Calculated properties

Crystal, System, Functional, Remark, Apparent activation energy relative to the gas-phase reactant [eV]
reaction Ru(hfac)2(CO)2* → Ru(hfac)2(CO)* + CO* on Ru(0001) precovered with 13.2 Al per nm², "1.59 nm² cell, hfac: hexafluoroacetylacetonate", rev-vdW-DF2, this method missed its lab check on clean surfaces' barriers; the surface itself rearranges; the search may have missed a lower arrangement of the layer, -2.42
the reaction (CH3)2NNH2* → N(CH3)2* + NH2* on Mo(110) precovered with 1.7 PhEt per nm², "1.75 nm² cell, PhEt: ethylbenzene", optB88-vdW//rev-vdW-DF2, the same calculation in rev-vdW-DF2 missed its lab check on clean surfaces' barriers; the search may have missed a lower arrangement of the layer; any barrier to entering the layer is left out, -1.02
the reaction HCOOH* → HCO* + OH* on Rh(111) precovered with 3.0 PF3 per nm², 1.01 nm² cell, RPBE//rev-vdW-DF2, "the barrier may be too high, as the path starts above the reactants' lowest state; any barrier to entering the layer is left out", 0.90
breakdown of Ir(CH2CHCH2)3* into Ir(CH2CHCH2)2* and CH2CHCH2* on an Ir(211) surface carrying a preadsorbed H layer of 5.5 atoms per nm², A = 1.82 nm², rev-vdW-DF2, this method missed its lab check on clean surfaces' barriers; any barrier to entering the layer is left out, -3.35